Computed values

## Ta2AsP (space group Imm2, no. 44), (010)-oriented surface, film thickness 3.4 Å
PBE results
surface energy: 1.75 J/m2

## MoGaAs (space group I4mm)
PBEsol results
density of states within about 0.2 eV of the Fermi level: 0.223 states/eV per atom
mean Fermi velocity: 3.615 10⁵ m/s

## cubic strontium difluoride (space group Fm-3m, no. 225), (110)-oriented surface, film thickness 4.1 Å
HSE06@PBE results
ionization energy: 8.79 eV
observed: SrF2 (Fm-3m): ionisation energy = 10.96 eV (printed as work function, Fermi energy plus half the gap)

## MoAs2 (molybdenum diarsenide) (space group C2/m, no. 12)
PBE results
remark: doubtful: it includes the strain energy of another functional's geometry
energy of formation: -0.21 eV/atom

## Sb4Se3S3 (space group P2/m, no. 10)
PBE+D3(BJ) results
mean spacing of the layers: 9.213 Å

## LaY2TaO7 (space group Cmcm, no. 63)
r2SCAN results
density: 6.721 g/cm³
mean distance to the nearest neighbour: 2.100 Å
lattice constant a: 10.65 Å
lattice constant b: 7.451 Å
lattice constant c: 7.595 Å
mean distance from La to its 4 nearest neighbours: 2.425 Å

## Mo3S4Te2 (space group Cm, no. 8)
PBE+D3(BJ) results
volume: 19.4 Å³/atom

## BiBr3 (bismuth(III) bromide) (space group C2/m, no. 12), atomically thin sheet, 1-layer-thick film
HSE06@PBE results
ionization energy: 7.71 eV

## TiZrN2 (space group P4/mmm, no. 123), neutral O interstitial defect (O_i), relative to the pure elements, supercell of 32 atoms
r2SCAN+rVV10 results
defect formation energy: -0.46 eV

## Al2SeS (space group R3m, no. 160), atomically thin sheet, 3 ML
PBE+D3(BJ) results
cleavage energy: 0.29 J/m2

## SiC (carborundum) (space group C2/m, no. 12), (100)-oriented surface, film thickness 19.9 Å
LDA results
remark: doubtful: it includes the strain energy of another functional's geometry
surface energy: 1.55 J/m2
observed: SiC (phase not stated): mean surface energy = 2.8 J/m² (ceramic)

## Mg2PCl (space group P-6m2, no. 187)
MACE-MPA-0 (machine-learned potential) results
lowest optical phonon at the zone centre (negative if imaginary): 104.8 cm⁻¹

## Fe2Ni (space group I4/mmm), (110) surface, 3.5 Å film
PBE results
work function: 4.45 eV

## NiAl7 (space group P-1, no. 2), neutral N interstitial defect (N_i), calculated in a cell of 32 atoms
PBEsol results
density of states within about 0.4 eV of the Fermi level: 0.398 states/eV per atom

## TlGeF3 (space group P2_1/m, no. 11), atomically thin sheet, 2 ML
rev-vdW-DF2 results
electron affinity: 2.61 eV

## CdCl2 (cadmium dichloride), atomically thin sheet
PBE+D3(BJ) results
electron affinity: 4.03 eV

## MgCdS2 (space group P3m1), As substituting for S (next to 3 Cd and 1 Mg), 1 in 18
LDA results
calculated widest gap near the Fermi level: 1.065 eV
calculated gap between filled and empty levels: 0.000 eV

## NiP (nickel monophosphide) (space group Pbca, no. 61), (010)-oriented surface, film thickness 3.4 Å
PBEsol results
density of states within about 0.4 eV of the Fermi level: 0.498 states/eV per atom

## Heusler LiPd2Ge, neutral Ge vacancy (V_Ge), relative to the pure elements, supercell of 32 atoms
rSCAN results
remark: doubtful: it includes the strain energy of another functional's geometry
defect formation energy: 1.97 eV

## CoP3 (cobalt triphosphide) (space group Im-3, no. 204), Co-site Pt (Pt_Co), sublattice concentration 1/8
PBEsol results
substitution energy: 0.67 eV

## fluorite-type lutetium dihydride (space group Fm-3m, no. 225), neutral H vacancy (V_H), calculated in a cell of 24 atoms
PBEsol results
density of states within about 0.4 eV of the Fermi level: 0.231 states/eV per atom

## W2MoSiGe5 (space group C2, no. 5)
PET-MAD-S 1.6 (machine-learned potential) results
energy of formation: 0.03 eV/atom

## AlGaMgO4 (space group R3m, no. 160), (11-20)-oriented surface, film thickness 7.9 Å
MS2 results
ionization energy: 5.89 eV

## CdHgZn2S4 (space group P3m1, no. 156), (11-20)-oriented surface, film thickness 9.8 Å
r2SCAN results
ionization energy: 6.01 eV